Computed values

| Crystal | Case | Functional | Remark | Mo 3d5/2 BE (vs. EF, one-point calibration to experiment) [eV] | ΔBE(Mo 3d5/2) vs. the substrate peak [eV] | Mo 3d5/2 CLS in the initial-state approximation, relative to the substrate peak [eV] | Final-state contribution to the Mo 3d5/2 core-level shift relative to the substrate peak [eV] |
|---|---|---|---|---|---|---|---|
| pristine Mo(110) | surface Mo atom (bonded to 10 Mo, and to Cl of the adsorbate; level with the adsorbate-free surface's top heavy atom; one of 6 alike) beside reacted SiMeCl3 (split into CH3Si (on Mo) and 3 × Cl (on Mo)), surface coverage 0.89 nm⁻² | r²SCAN ΔSCF on r²SCAN+rVV10 geometries | its lab check passed, but had no case like this; other products may be lower | 227.72 | -0.17 | -0.02 | -0.15 |